Simulation summary

crystal; symmetry; method; K0 [GPa]; measured
Rb4ZrSe4; P42/nmc, no. 137; r²SCAN+rVV10; 19; -
Mn31InN32; I4/mmm, no. 139; r2SCAN meta-GGA; 202; -
HfNbSi; P4/nmm, no. 129; r2SCAN meta-GGA; 166; -
Ag8Cd15PdAl8O32; C2, no. 5; r2SCAN meta-GGA; 106; -
AuZn7Ge8As12P4; P1, no. 1; r2SCAN meta-GGA; 73; -
LuAg2; I4/mmm, no. 139; r2SCAN meta-GGA; 92; -
HfTa2C2; Immm, no. 71; DFT (PBEsol); 231; -
Sr4Zn3Ge; Pmm2; r2SCAN meta-GGA; 29; -
HfTi3N; C2/m, no. 12; r2SCAN meta-GGA; 150; -
La2Bi2Ti3O12; Pc, no. 7; r2SCAN meta-GGA; 101; -
CuScSnS3; Cmc21, no. 36; r2SCAN meta-GGA; 45; -
MnGe2; I4/mcm, no. 140; r2SCAN meta-GGA; 89; -
InAlO3; P63/mmc, no. 194; r2SCAN meta-GGA; 208; -
HfNbGe; Pnma, no. 62; r2SCAN meta-GGA; 162; -
Fe5CoGa6; Cmmm; r2SCAN meta-GGA; 143; -
orthorhombic LaYO3; Pnma; r2SCAN meta-GGA; 144; -
NbPt3; Pmmn; r²SCAN+rVV10; 282; -
Zr2Mo2C3; R-3m, no. 166; r2SCAN meta-GGA; 252; -
Co4Rh; I4/m, no. 87; r2SCAN meta-GGA; 213; -
Rb2AgLuF6; I4/m, no. 87; r2SCAN meta-GGA; 45; -
Ag8Hg16In7ZrSe32; P1, no. 1; r²SCAN+rVV10; 42; -
Ca6PtAg5; Cmmm, no. 65; r2SCAN meta-GGA; 44; -
PrLuO3; Pnma, no. 62; r2SCAN meta-GGA; 158; -
TaRh5Ga4; P4/mmm, no. 123; r2SCAN meta-GGA; 224; -
Bi8Se3; R-3m; r²SCAN+D4; 34; -
WO3; R3c; r2SCAN meta-GGA; 40; WO3 (P21/c): bulk modulus = 27 GPa
Sr4Hf3O10; I4/mmm, no. 139; r2SCAN meta-GGA; 153; -
Cu3Co3Te2O12; I213, no. 199; r²SCAN+U; 162; -
MgIrSn; Pnma, no. 62; r2SCAN meta-GGA; 94; -
C6H12O8·H2O; C2/c, no. 15; r²SCAN+rVV10; 20; -
YNi5Si3; Pnma, no. 62; r2SCAN meta-GGA; 178; -
Y7WMo8F48; R-3; r²SCAN+U; 8; -